amorphous InGaZnO4, Zn atom (bonded to 4 O; 3.58 Å from the defect) at an O vacancy holding one H (charge -1; as H on metal; the missing O was bonded to 1 Ga and 2 Zn; nearest metals Zn at 1.9 Å, Ga at 2.0 Å, Zn at 2.1 Å, Ga at 2.6 Å and Zn at 2.9 Å) by r2SCAN (remark: such values missed their lab check; a learned potential made the glass; metals trap two of the electrons, and in HSE06 such forms are almost never as stable as charge +1; includes a lasting rearrangement of the glass) => C_Q(⁶⁷Zn) -18.9 MHz, ηQ 0.85
amorphous mixed oxide of indium, gallium and zinc in the atomic proportions 3:2:1, Zn atom (bonded to 5 O; to 4 O without the defect; 2.59 Å from the defect) at interstitial H (charge -1; as a hydroxyl; nearest metals Zn at 2.6 Å, Ga at 2.6 Å, In at 2.8 Å, Ga at 2.9 Å and Zn at 3.3 Å) by LAK on r²SCAN geometries (remark: such values missed their lab check; a learned potential made the glass; metals trap two of the electrons, and in HSE06 such forms are almost never as stable as charge +1; includes a lasting rearrangement of the glass) => C_Q(⁶⁷Zn) 20.0 MHz
amorphous mixed oxide of indium, gallium and zinc in the atomic proportions 1:1:2, Zn atom (bonded to 4 O; 3.15 Å from the defect) at an O vacancy (charge 0; the missing O was bonded to 2 Ga and 1 Zn; nearest metals Ga at 1.6 Å, Ga at 1.6 Å, Zn at 2.4 Å, Zn at 3.2 Å and Zn at 3.6 Å) by r2SCAN (remark: such values missed their lab check; a learned potential made the glass) => C_Q(⁶⁷Zn) -15.9 MHz, ηQ 0.58
amorphous mixed oxide of indium, gallium and zinc in the atomic proportions 1:3:2, Zn atom (bonded to 4 O; 3.31 Å from the defect) at interstitial H (charge -1; as H on metal; nearest metals Zn at 1.8 Å, In at 1.9 Å, Ga at 2.7 Å, In at 3.2 Å and Ga at 3.2 Å) by HSE06 on r²SCAN geometries (remark: such values missed their lab check; a learned potential made the glass; usually not the lowest form at this charge) => C_Q(⁶⁷Zn) 24.5 MHz
amorphous In-Ga-Zn oxide (In:Ga:Zn = 4:2:3), Zn atom (bonded to 4 O at 1.87 to 2.03 Å), defect-free, quenched sample 2 by r2SCAN (remark: such values missed their lab check; a learned potential made the glass) => C_Q(⁶⁷Zn) 20.4 MHz, ηQ 0.58
amorphous gallium-zinc oxide (1:2 Ga:Zn), Zn atom (bonded to 4 O; 3.95 Å from the defect) at an O vacancy holding two H (charge 0; as two H on metals; the missing O was bonded to 2 Ga and 1 Zn; nearest metals Ga at 1.8 Å, Zn at 2.0 Å, Zn at 2.5 Å, Zn at 2.6 Å and Zn at 3.5 Å) by HSE06 on r²SCAN geometries (remark: such values missed their lab check; a learned potential made the glass; includes a lasting rearrangement of the glass) => C_Q(⁶⁷Zn) 19.7 MHz
amorphous indium-zinc oxide (2:1 In:Zn), Zn atom (bonded to 4 O; 3.42 Å from the defect) at an O vacancy (charge 0; the missing O was bonded to 3 In; nearest metals In at 1.4 Å, In at 2.1 Å, In at 2.4 Å, In at 3.3 Å and In at 3.3 Å) by HSE06 on r²SCAN geometries (remark: such values missed their lab check; a learned potential made the glass) => C_Q(⁶⁷Zn) 26.0 MHz
amorphous In-Ga-Zn oxide (In:Ga:Zn = 3:1:2), Zn atom (bonded to 4 O; 2.86 Å from the defect) at an O vacancy (charge 0; the missing O was bonded to 1 In, 1 Ga and 2 Zn; nearest metals Ga at 1.7 Å, In at 1.9 Å, Zn at 2.4 Å, Zn at 2.9 Å and Zn at 2.9 Å) by r2SCAN (remark: such values missed their lab check; a learned potential made the glass; includes a lasting rearrangement of the glass) => C_Q(⁶⁷Zn) -18.5 MHz, ηQ 0.74
amorphous mixed oxide of indium, gallium and zinc in the atomic proportions 5:1:6, Zn atom (bonded to 5 O at 2.02 to 2.12 Å), defect-free, melt-quenched sample 3 by LAK on r²SCAN geometries (remark: such values missed their lab check; a learned potential made the glass) => C_Q(⁶⁷Zn) 12.2 MHz
amorphous mixed oxide of indium, gallium and zinc in the atomic proportions 2:2:1, Zn atom (bonded to 4 O at 1.93 to 2.11 Å), defect-free, melt-quenched sample 6 by LAK on r²SCAN geometries (remark: such values missed their lab check; a learned potential made the glass) => C_Q(⁶⁷Zn) 25.7 MHz
amorphous mixed oxide of indium, gallium and zinc in the atomic proportions 1:1:4, Zn atom (bonded to 4 O; 2.87 Å from the defect) at interstitial H (charge -1; as H on metal; nearest metals Zn at 1.6 Å, Zn at 1.7 Å, Zn at 2.9 Å, Ga at 3.2 Å and In at 3.5 Å) by HSE06 on r²SCAN geometries (remark: such values missed their lab check; a learned potential made the glass; usually not the lowest form at this charge; includes a lasting rearrangement of the glass) => C_Q(⁶⁷Zn) -36.4 MHz
amorphous mixed oxide of indium, gallium and zinc in the atomic proportions 1:2:1, Zn atom (bonded to 4 O; 2.48 Å from the defect) at interstitial H (charge -1; as a hydroxyl; nearest metals Zn at 2.5 Å, Zn at 2.5 Å, Zn at 2.5 Å, Ga at 3.2 Å and Ga at 3.2 Å) by LAK on r²SCAN geometries (remark: such values missed their lab check; a learned potential made the glass; metals trap two of the electrons, and in HSE06 such forms are almost never as stable as charge +1; includes a lasting rearrangement of the glass) => C_Q(⁶⁷Zn) -23.5 MHz
amorphous indium-zinc oxide (1:5 In:Zn), Zn atom (bonded to 4 O; 3.13 Å from the defect) at an O vacancy holding one H (charge +1; as H on metal; the missing O was bonded to 4 Zn; nearest metals Zn at 1.9 Å, Zn at 2.0 Å, Zn at 2.0 Å, Zn at 2.8 Å and Zn at 3.1 Å) by LAK on r²SCAN geometries (remark: such values missed their lab check; a learned potential made the glass) => C_Q(⁶⁷Zn) 12.6 MHz
amorphous In-Ga-Zn oxide (In:Ga:Zn = 2:1:1), Zn atom (bonded to 4 O; 3.88 Å from the defect) at an O vacancy holding one H (charge -1; as H on metal; the missing O was bonded to 2 In and 1 Ga; nearest metals Ga at 1.5 Å, In at 1.7 Å, In at 2.3 Å, Ga at 3.8 Å and In at 3.9 Å) by r2SCAN (remark: such values missed their lab check; a learned potential made the glass; metals trap two of the electrons, and in HSE06 such forms are almost never as stable as charge +1) => C_Q(⁶⁷Zn) 15.1 MHz, ηQ 0.87
amorphous gallium-zinc oxide (1:1 Ga:Zn), Zn atom (bonded to 4 O at 1.84 to 2.18 Å), defect-free, melt-quenched sample 1 by r²SCAN with semicore states (remark: such values missed their lab check; a learned potential made the glass) => C_Q(⁶⁷Zn) 30.8 MHz
amorphous Ga-Zn oxide (Ga:Zn = 1:5), Zn atom (bonded to 4 O; 3.77 Å from the defect) at interstitial H (charge -1; as a hydroxyl; nearest metals Ga at 2.4 Å, Zn at 2.5 Å, Zn at 2.5 Å, Zn at 2.6 Å and Zn at 3.0 Å) by r2SCAN (remark: such values missed their lab check; a learned potential made the glass; it may ionize in a larger cell; metals trap two of the electrons, and in HSE06 such forms are almost never as stable as charge +1; includes a lasting rearrangement of the glass) => C_Q(⁶⁷Zn) -19.8 MHz, ηQ 0.69
amorphous mixed oxide of indium, gallium and zinc in the atomic proportions 2:1:2, Zn atom (bonded to 4 O; 3.57 Å from the defect) at an O vacancy holding one H (charge -1; as H on metal; the missing O was bonded to 3 In; nearest metals In at 2.1 Å, In at 2.1 Å, In at 2.2 Å, Ga at 3.3 Å and In at 3.3 Å) by HSE06 on r²SCAN geometries (remark: such values missed their lab check; a learned potential made the glass; metals trap two of the electrons, and in HSE06 such forms are almost never as stable as charge +1) => C_Q(⁶⁷Zn) 15.7 MHz
amorphous mixed oxide of indium, gallium and zinc in the atomic proportions 1:3:6, Zn atom (bonded to 4 O; 3.78 Å from the defect) at interstitial H (charge +1; as a hydroxyl; nearest metals Ga at 2.4 Å, Zn at 2.4 Å, Zn at 2.6 Å, Ga at 3.2 Å and Zn at 3.4 Å) by LAK on r²SCAN geometries (remark: such values missed their lab check; a learned potential made the glass) => C_Q(⁶⁷Zn) 23.1 MHz
amorphous indium-zinc oxide (1:1 In:Zn), Zn atom (bonded to 4 O; 3.16 Å from the defect) at interstitial H (charge -1; as a hydroxyl; nearest metals Zn at 2.5 Å, Zn at 2.6 Å, Zn at 2.7 Å, In at 2.8 Å and Zn at 3.0 Å) by r2SCAN (remark: such values missed their lab check; a learned potential made the glass; it may ionize in a larger cell; metals trap two of the electrons, and in HSE06 such forms are almost never as stable as charge +1; includes a lasting rearrangement of the glass) => C_Q(⁶⁷Zn) 22.5 MHz, ηQ 0.48
amorphous indium-zinc oxide (1:3 In:Zn), Zn atom (bonded to 4 O at 1.89 to 2.03 Å), defect-free, melt-quenched sample 4 by HSE06 on r²SCAN geometries (remark: such values missed their lab check; a learned potential made the glass) => C_Q(⁶⁷Zn) -19.0 MHz
amorphous mixed oxide of indium, gallium and zinc in the atomic proportions 5:1:3, Zn atom (neighbours O at 1.93, 1.94 and 2.02 Å; H at 1.65 Å; nearest metal Zn at 2.99 Å; 1.65 Å from the defect) at an O vacancy holding one H (charge -1; as H on metal; the missing O was bonded to 1 Ga and 2 Zn; nearest metals Zn at 2.0 Å, Zn at 2.0 Å, Ga at 2.1 Å, In at 2.6 Å and Ga at 3.3 Å) by LAK on r²SCAN geometries (remark: such values missed their lab check; a learned potential made the glass; metals trap two of the electrons, and in HSE06 such forms are almost never as stable as charge +1) => C_Q(⁶⁷Zn) -18.7 MHz, ηQ 0.56